Computed values

* amorphous SiO2 with 4.1 OH per nm², reaction O-H* + O-Ta(OEt)4* → (O)2Ta(OEt)3* + EtOH (later ligand exchange; following O-H* + Ta(OEt)5 → O-Ta(OEt)4* + EtOH; the grafted Ta is bonded to one O and one OH of the surface), 1.45 nm² cell: rev-vdW-DF2//r2SCAN+rVV10 (remark: r2SCAN+rVV10 missed its lab check on barriers; one patch of a glass that a learned potential made) activation energy 0.34 eV, backward activation energy from the adsorbed product complex 0.50 eV, effective activation barrier E<sub>eff</sub> (maximum height of any state above any preceding state, desorption included) 0.88 eV
* amorphous In-Ga-Zn-O (In:Ga:Zn = 1:4:1), O atom (of a hydroxyl; neighbours Ga at 2.03 Å (which has 5 O), In at 2.22 Å (6 O), In at 2.23 Å (5 O); H at 0.963 Å; 0.96 Å from the defect) at interstitial H (charge +1; as a hydroxyl; nearest metals Zn at 2.4 Å, Ga at 2.5 Å, Ga at 2.5 Å, In at 2.7 Å and In at 2.8 Å), smeared by 1 eV, energy axis anchored to the peak position measured for ZnO: r2SCAN with a full core hole (remark: not checked against measurements; a learned potential made the glass) O K-edge σ<sub>abs</sub> at peak 1 of 2 1.58 Mb, O K-edge XAS peak cross-section (peak 2 of 2) 0.71 Mb
* bare m-HfO<sub>2</sub>(-111) with adsorbed SiBr<sub>4</sub>, coverage 0.76 per nm², reacted: split into SiBr3 (on Hf and O) and Br (on Hf), 1 Br-Si bond opened: ωB97M-V//r2SCAN+rVV10 (remark: not checked against measurements; other products may be lower) reactive chemisorption energy, gas-phase reference (negative = exothermic) -3.35 eV
* gaseous Ba(OH)2, name: dihydroxobarium: G0W0@ωB97X-D3(BJ)//ωB97X-D3(BJ) (remark: not checked against measurements) vertical ionization energy from occupied level 2 (counted from the HOMO, degenerate levels as one) 9.3 eV, vertical ionization energy from occupied level 3 (counted from the HOMO, degenerate levels as one) 13.3 eV, vertical ionization energy from occupied level 4 (counted from the HOMO, degenerate levels as one) 13.8 eV, vertical ionization energy from occupied level 5 (counted from the HOMO, degenerate levels as one) 27.2 eV
* aqueous-phase deprotonation step [WOCl(OH)<sub>2</sub>(H<sub>2</sub>O)<sub>2</sub>] → [WOCl(OH)<sub>3</sub>(H<sub>2</sub>O)]⁻ + H⁺: ωB97M-V/C-PCM//B3LYP-D4 with no outer waters and a literature proton hydration energy (remark: the same calculation in ωB97M-V/SMD missed its lab check) −log₁₀ K<sub>a</sub> (T = 25 °C) 0.3
* 4H-SiC (P63mc), Sc on Si's site next to interstitial C, on the quasi-cubic site of Si, net spin 0 μB at charge +3 and 1 μB at charge +2: DD-r2SCAN (remark: the same atoms are lower as another defect; one charge is never the lowest (negative U); an unsure charge correction; such barriers missed their lab check, and real ones can be far lower) height of the crossing point above the initial-state minimum in the configuration coordinate diagram, hole capture at q = +2 0.01 eV, Marcus activation energy for hole capture by the defect in charge state +2 0.01 eV
* Mo (Im-3m, No. 229), Rh randomly substituted for Mo, defect-to-lattice-site ratio 12.0:100, frozen ions, orientationally averaged: LDA + Kubo-Greenwood on PBEsol geometries ρ<sub>res</sub> 44.4 μΩ-cm, concentration-normalised residual resistivity of the defects 3.7 μΩ cm per % of sites
* pristine Au(111), ordered monolayer of the phosphonic acid C11H25O3P (R-PO(OH)2 → RPO3H* + ½ H2, R = undecyl), Γ = 3.43 molecules nm⁻², 1/cell: BEEF-vdW on rev-vdW-DF2 geometries (remark: this kind of calculation missed its lab check; such changes were mostly too negative; without the herringbone reconstruction) coating-induced work function change -0.52 eV